Calculated properties

Task: estimate the LAK on r2SCAN geometries result for an O atom (bonded to 1 In, 1 Ga and 2 Zn; 2.50 Å from the defect) at an O vacancy holding two H (charge +2; as one H on metal and a hydroxyl; the missing O was bonded to 3 In and 1 Zn; nearest metals In at 2.1 Å, In at 2.1 Å, Zn at 2.5 Å, In at 2.6 Å and Zn at 3.2 Å) in amorphous indium gallium zinc oxide with an atomic ratio of In:Ga:Zn = 2:1:3 (remark: such values missed their lab check; a learned potential made the glass).
Answer: ¹⁷O QCC (C_Q) -1.86 MHz

Q: What does HSE give for a titanium–yttrium defect pair (Ti_Hf–Y_Hf) in m-hafnium oxide (charge 0, spin 1/2, about C1 symmetry, nucleus: O with 1 Ti at 1.87 Å, 1 Hf at 2.13 Å and 1 Y at 2.46 Å, 2.26 Å from the atom with the most spin) (remark: a lower, rearranged state exists)?
A: The ¹⁷O A_iso is -39.9 MHz, the anisotropic part b of the ¹⁷O hyperfine interaction (A∥ = a_iso + 2b) is -45.0 MHz, the nuclear quadrupole coupling constant of ¹⁷O is -4.37 MHz, the ηQ is 0.75, the ∫(ρ↑ − ρ↓) dV over the atom's Voronoi cell is 0.278 electrons and the Ns↑ − Ns↓ in the atom's PAW sphere is 0.007 electrons.

Task: estimate the HSE06 on r2SCAN geometries result for a Ga atom (bonded to 4 O; 3.88 Å from the defect) at interstitial H (charge -1; as a hydroxyl; nearest metals Ga at 2.2 Å, Ga at 2.2 Å, Zn at 2.4 Å, Ga at 2.9 Å and Ga at 3.1 Å) in amorphous Ga-Zn oxide (Ga:Zn = 2:1) (remark: such values missed their lab check; a learned potential made the glass; metals trap two of the electrons).
Answer: ⁷¹Ga quadrupolar coupling constant C_Q -12.3 MHz

Task: estimate the HSE06+rVV10 on r2SCAN+rVV10 geometries result for one Hf atom on free-standing monolayer 1H-MoS2 with O in place of both S atoms of one column (remark: not checked against measurements; the atom pulls one of the sheet's from its place).
Answer: Eb for penetration through the sheet, from the landing site 2.58 eV

Q: What does r²SCAN give for Li on Zn's site at the S core of the 30° Shockley partial in ZnS (F-43m) (Burgers vector 1/6⟨112⟩, line along ⟨110⟩, glide plane (111), core structure: glide set, unreconstructed, one defect per 15.2 Å of line) (remark: not checked against measurements; includes the potential of a charged line, which depends on the cell)?
A: The core-site defect level (+1/-1) above bulk Ev is 1.28 eV.

Q: What does r2SCAN-D4/SMD//B3LYP-D4 give for the aqueous oxidation of the Ge-Ge bond of GeH(OH)2-GeH3 (a cluster model of germanium) by H2SO5 (3 further explicit waters, etchant at 1 mol/L, its parts already together, multistep oxidation) (remark: this method missed its lab check)?
A: The Gibbs free energy of the product complex relative to the separated reactants at 25 °C is -369.6 kJ mol⁻¹.

Task: estimate the harmonic transition-state theory on rev-vdW-DF2 result for Si3H8* + F* → SiH3SiH2SiH2* + HF* on Si-terminated C54-TiSi2(111) at a precoverage of 13.2 F/nm² (cell cross-section 1.36 nm^2) (remark: this method missed its lab check on clean surfaces' barriers; the surface itself rearranges; the layer rearranges into a lower form than its reference; it may split as it lands; the layer has a lower arrangement that the search missed; the barrier may be too high, as the path starts above the reactants' lowest state; the search may have missed a lower arrangement of the layer; may include a further rebuilding of the surface; the layer is metastable; may be too fast, as any rise to the separated fragments isn't counted).
Answer: base-10 logarithm of the per-site forward rate constant in s⁻¹ at 200 °C and unit coverages -14.4, base-10 logarithm of the per-site forward rate constant in s⁻¹ at 300 °C and unit coverages -9.8 and base-10 logarithm of the per-site forward rate constant in s⁻¹ at 400 °C and unit coverages -6.6

Task: estimate the LAK on r2SCAN geometries result for an O atom (bonded to 1 In, 1 Ga and 1 Zn; 2.66 Å from the defect) at an O vacancy with one H 4.3 Å away (charge -1; as H on metal; the missing O was bonded to 2 In and 2 Zn; the metals nearest to the vacant site are In at 1.7 Å, Zn at 1.9 Å, Zn at 2.0 Å, Zn at 2.6 Å and Zn at 3.3 Å) in amorphous In-Ga-Zn oxide (In:Ga:Zn = 1:1:2) (remark: such values missed their lab check; a learned potential made the glass; it may ionize in a larger cell; metals trap two of the electrons, and in HSE06 such forms are almost never as stable as charge +1; includes a lasting rearrangement of the glass).
Answer: ¹⁷O QCC (C_Q) 4.53 MHz